hexagonal Ti3Sn, +1% biaxial strain in the (0001) plane | PBEsol+DMFT | largest local d moment surviving at long times in the paramagnet 0.266 Bohr magnetons | maximum instantaneous local moment of a d shell 1.695 Bohr magnetons | quasi-particle mass in units of the bare band mass 1.307
barium palladium oxide (Ba2Pd3O5) (Cmmm, #65), at 5 GPa | PBEsol+DMFT | largest local d moment surviving at long times in the paramagnet 0.023 Bohr magnetons | maximum instantaneous local moment of a d shell 0.801 Bohr magnetons
vanadium cobalt germanide (VCo2Ge) (Fm-3m, #225) | PBEsol+DMFT | largest local d moment surviving at long times in the paramagnet 0.560 Bohr magnetons | maximum instantaneous local moment of a d shell 1.849 Bohr magnetons | quasi-particle mass in units of the bare band mass 1.887
Nb2Mn (I4/mmm) | PBEsol+DMFT | largest local d moment surviving at long times in the paramagnet 0.163 Bohr magnetons | maximum instantaneous local moment of a d shell 1.906 Bohr magnetons | quasi-particle mass in units of the bare band mass 1.216
intermetallic MnCo2In (Fm-3m, #225), on the lattice of MnCo2Al | PBEsol+DMFT | largest local d moment surviving at long times in the paramagnet 3.209 Bohr magnetons | maximum instantaneous local moment of a d shell 3.432 Bohr magnetons
intermetallic Mn2CoIn (F-43m, #216), +1.2% biaxial strain in the (001) plane | PBEsol+DMFT | largest local d moment surviving at long times in the paramagnet 3.299 Bohr magnetons | maximum instantaneous local moment of a d shell 3.514 Bohr magnetons
CoFe8Pd3 (P2/m) | PBEsol+DMFT | largest local d moment surviving at long times in the paramagnet 2.293 Bohr magnetons | maximum instantaneous local moment of a d shell 2.631 Bohr magnetons
barium niobium oxide (Ba2Nb5O9) (P4/mmm, #123), +2% biaxial strain in the (001) plane | PBEsol+DMFT | largest local d moment surviving at long times in the paramagnet 0.175 Bohr magnetons | maximum instantaneous local moment of a d shell 1.555 Bohr magnetons | quasi-particle mass in units of the bare band mass 1.176
intermetallic IrPd3 (Pm-3m, #221), on the lattice of IrRh3 | PBEsol+DMFT | largest local d moment surviving at long times in the paramagnet 0.045 Bohr magnetons | maximum instantaneous local moment of a d shell 0.765 Bohr magnetons | quasi-particle mass in units of the bare band mass 1.052
intermetallic ZrFe2In (P4/mmm, #123) | PBEsol+DMFT | largest local d moment surviving at long times in the paramagnet 0.698 Bohr magnetons | maximum instantaneous local moment of a d shell 1.850 Bohr magnetons | quasi-particle mass in units of the bare band mass 1.973
intermetallic HfTiAu2 (C2/m, #12), +2.4% uniaxial strain along [100] | PBEsol+DMFT | largest local d moment surviving at long times in the paramagnet 0.915 Bohr magnetons | maximum instantaneous local moment of a d shell 1.827 Bohr magnetons | quasi-particle mass in units of the bare band mass 1.807
Hf3TiNi6 (Amm2) | PBEsol+DMFT | largest local d moment surviving at long times in the paramagnet 0.115 Bohr magnetons | maximum instantaneous local moment of a d shell 1.613 Bohr magnetons | quasi-particle mass in units of the bare band mass 1.199
Ru9O10 (P-1) | PBEsol+DMFT | largest local d moment surviving at long times in the paramagnet 0.910 Bohr magnetons | maximum instantaneous local moment of a d shell 1.835 Bohr magnetons | quasi-particle mass in units of the bare band mass 1.798
titanium vanadium telluride (Ti2VTe4) (P-1, #2) | PBEsol+DMFT | largest local d moment surviving at long times in the paramagnet 2.515 Bohr magnetons | maximum instantaneous local moment of a d shell 2.856 Bohr magnetons
intermetallic NiRu3Co2 (Amm2, #38) | PBEsol+DMFT | largest local d moment surviving at long times in the paramagnet 0.625 Bohr magnetons | maximum instantaneous local moment of a d shell 1.610 Bohr magnetons | quasi-particle mass in units of the bare band mass 1.665
orthorhombic LuNiO3, +2.25% shear strain between [010] and [100] | PBEsol+DMFT | largest local d moment surviving at long times in the paramagnet 0.689 Bohr magnetons | maximum instantaneous local moment of a d shell 1.392 Bohr magnetons | quasi-particle mass in units of the bare band mass 2.938
Mn2Co3NiAu2N (Fmm2), -2.25% biaxial strain in the (001) plane, other dimensions held | PBEsol+DMFT | largest local d moment surviving at long times in the paramagnet 3.451 Bohr magnetons | maximum instantaneous local moment of a d shell 3.638 Bohr magnetons
Mn2Fe2Ge2N (C2/m, #12) | PBEsol+DMFT | largest local d moment surviving at long times in the paramagnet 0.975 Bohr magnetons | maximum instantaneous local moment of a d shell 2.184 Bohr magnetons | quasi-particle mass in units of the bare band mass 2.341
L10 CoPt (P4/mmm) | PBEsol+DMFT | largest local d moment surviving at long times in the paramagnet 1.217 Bohr magnetons | maximum instantaneous local moment of a d shell 1.778 Bohr magnetons | quasi-particle mass in units of the bare band mass 2.724
intermetallic CoPt2Zn (P4mm, #99) | PBEsol+DMFT | largest local d moment surviving at long times in the paramagnet 1.255 Bohr magnetons | maximum instantaneous local moment of a d shell 1.697 Bohr magnetons | quasi-particle mass in units of the bare band mass 3.377
intermetallic RuCoNi2Al4 (Amm2, #38) | PBEsol+DMFT | largest local d moment surviving at long times in the paramagnet 0.279 Bohr magnetons | maximum instantaneous local moment of a d shell 1.342 Bohr magnetons | quasi-particle mass in units of the bare band mass 1.344
RuB2 (Pmmn) | PBEsol+DMFT | largest local d moment surviving at long times in the paramagnet 0.000 Bohr magnetons | maximum instantaneous local moment of a d shell 1.505 Bohr magnetons | quasi-particle mass in units of the bare band mass 1.072
RhPS (Pmn21, #31) | PBEsol+DMFT | largest local d moment surviving at long times in the paramagnet 0.000 Bohr magnetons | maximum instantaneous local moment of a d shell 1.175 Bohr magnetons
C6H16CoN10O8 (P-1), +2.4% biaxial strain in the (001) plane | PBEsol+DMFT | largest local d moment surviving at long times in the paramagnet 2.885 Bohr magnetons | maximum instantaneous local moment of a d shell 2.905 Bohr magnetons
intermetallic LaCoZn3 (Pm-3m, #221), at 10 GPa | PBEsol+DMFT | largest local d moment surviving at long times in the paramagnet 0.225 Bohr magnetons | maximum instantaneous local moment of a d shell 1.292 Bohr magnetons | quasi-particle mass in units of the bare band mass 1.236
Rh3Ir5 (I-4m2) | PBEsol+DMFT | largest local d moment surviving at long times in the paramagnet 0.086 Bohr magnetons | maximum instantaneous local moment of a d shell 1.288 Bohr magnetons | quasi-particle mass in units of the bare band mass 1.062
intermetallic HfRhIn5 (P4/mmm, #123), at 2 GPa | PBEsol+DMFT | largest local d moment surviving at long times in the paramagnet 0.032 Bohr magnetons | maximum instantaneous local moment of a d shell 1.109 Bohr magnetons | quasi-particle mass in units of the bare band mass 1.018
intermetallic Sc2IrCo (P4/mmm, #123), P4/mmm order with 33% unlike pairs | PBEsol+DMFT | largest local d moment surviving at long times in the paramagnet 0.247 Bohr magnetons | maximum instantaneous local moment of a d shell 1.428 Bohr magnetons | quasi-particle mass in units of the bare band mass 1.387
Fe2ScO (I41/amd), on the lattice of Fe2InO | PBEsol+DMFT | largest local d moment surviving at long times in the paramagnet 1.403 Bohr magnetons | maximum instantaneous local moment of a d shell 2.119 Bohr magnetons | quasi-particle mass in units of the bare band mass 2.974
intermetallic Sc3CoIn2 (P4/mmm, #123), at 15 GPa | PBEsol+DMFT | largest local d moment surviving at long times in the paramagnet 0.282 Bohr magnetons | maximum instantaneous local moment of a d shell 1.432 Bohr magnetons | quasi-particle mass in units of the bare band mass 1.181
A15 V3Sn (Pm-3n) | PBEsol+DMFT | largest local d moment surviving at long times in the paramagnet 0.413 Bohr magnetons | maximum instantaneous local moment of a d shell 1.963 Bohr magnetons | quasi-particle mass in units of the bare band mass 1.435
sodium iron aluminum hydride (NaFeAlH6) (P312, #149) | PBEsol+DMFT | largest local d moment surviving at long times in the paramagnet 0.000 Bohr magnetons | maximum instantaneous local moment of a d shell 1.292 Bohr magnetons